With r2SCAN meta-GGA, we obtain for ScTi2InC [P4/mmm] an atomic volume of 16.2 Å3/atom. With HISS, we obtain for K2Na2TiTe4 [C222, orthorhombic] (under biaxial strain of -2% in the (100) plane) an atomic volume of 40.8 Å3/atom. Calculations on ordered In0.5Ga0.5As0.75Sb0.25 [Amm2, orthorhombic] with PBEsol+D3(BJ) yield an atomic volume of 26.1 Å3/atom. With r2SCAN meta-GGA, we obtain for B5P2AsSb2 [R3m, rhombohedral] an atomic volume of 14.6 Å3/atom. Calculations on CaRuZn [Imma, orthorhombic] with PET-OMAD-S (machine-learned potential) yield an atomic volume of 17.5 Å3/atom. With r2SCAN+D3(BJ), we obtain for Al2SSe2 [Imm2, orthorhombic] an atomic volume of 23.7 Å3/atom. Calculations on ordered CaMg2Te1.5S1.5 [C2/m, monoclinic] with DFT (PBEsol) yield an atomic volume of 23.6 Å3/atom. With DFT (PBEsol), we obtain for MgLaPd2Si [I-4m2, tetragonal] an atomic volume of 19.3 Å3/atom. With r2SCAN+rVV10, we obtain for ordered Mg0.2Zn0.8Se0.6Te0.4 [R3m, rhombohedral] (under biaxial strain of +1% in the (0001) plane) an atomic volume of 25.9 Å3/atom. Calculations on W2OF8 [C2/m, monoclinic] (under biaxial strain of +3.6% in the (001) plane) with rVV10 yield an atomic volume of 16.6 Å3/atom. Calculations on TaNbTi2C3 [R3m] with HSE06 hybrid DFT yield an atomic volume of 11.8 Å3/atom. With DFT (PBEsol), we obtain for KNaMgTe2 [I-4m2, tetragonal] an atomic volume of 33.0 Å3/atom. Calculations on B2 CoAl [Pm-3m] (+1% biaxial strain in the (111) plane) with HSE06 hybrid DFT yield an atomic volume of 11.3 Å3/atom. With r2SCAN meta-GGA, we obtain for Cd4Zn2SeS3Te2 [C2, monoclinic] (under biaxial strain of -1.5% in the (001) plane) an atomic volume of 26.5 Å3/atom. Calculations on CaLi2S2 [P-3m1, trigonal] with rev-vdW-DF2 yield an atomic volume of 18.3 Å3/atom. Calculations on TbFe2B2 [I4/mmm, tetragonal] with DFT (PBEsol) yield an atomic volume of 11.6 Å3/atom. Calculations on CsNa2BN2 [I4/mmm, tetragonal] with r2SCAN meta-GGA yield an atomic volume of 16.6 Å3/atom. With DFT (PBEsol), we obtain for Au2CrO2 [P-3m1, trigonal] an atomic volume of 12.8 Å3/atom. With MACE-MPA-0 (machine-learned potential), we obtain for HfPdIn [Cmcm] an atomic volume of 19.2 Å3/atom. With r2SCAN meta-GGA, we obtain for ZrAuLi [I4mm, tetragonal] an atomic volume of 17.8 Å3/atom. Calculations on BeZn3S3Te [P3m1, trigonal] with PET-MAD-S 1.6 (machine-learned potential) yield an atomic volume of 20.4 Å3/atom. Calculations on TiNi2Al3 [P4/mmm] with PET-OMat-S (machine-learned potential) yield an atomic volume of 13.4 Å3/atom. With r2SCAN meta-GGA, we obtain for ordered Hg0.75Zn0.25S0.5Te0.5 [Pmm2, orthorhombic] an atomic volume of 28.7 Å3/atom. With CAM-B3LYP, we obtain for AgIn4AlSe8 [P-42m, tetragonal] an atomic volume of 29.4 Å3/atom. Calculations on LuNbO4 [P21/c, monoclinic] with DFT (PBEsol) yield an atomic volume of 12.6 Å3/atom. Calculations on BaGaSi [P4/nmm, tetragonal] with HSE06 hybrid DFT yield an atomic volume of 27.9 Å3/atom. With HSE06 hybrid DFT, we obtain for Cu2HgSnTe3Se [Cm] an atomic volume of 29.0 Å3/atom. With HSE03, we obtain for MgMnNi4Au2N2 [I4/mmm] (remark: not the ground state; doubtful) an atomic volume of 12.1 Å3/atom. Calculations on ordered In0.375Ga0.625Se0.625S0.375 [P3m1, trigonal] with DFT-LDA yield an atomic volume of 23.9 Å3/atom. Calculations on Nb2MoPt [Immm, orthorhombic] with PET-OMat-S (machine-learned potential) yield an atomic volume of 17.0 Å3/atom. Calculations on Y3Hf2ZrP6 [C2/m] with r2SCAN meta-GGA yield an atomic volume of 20.2 Å3/atom. Calculations on Tl2BaSn2Te4 [C2/m] with r2SCAN meta-GGA yield an atomic volume of 37.1 Å3/atom.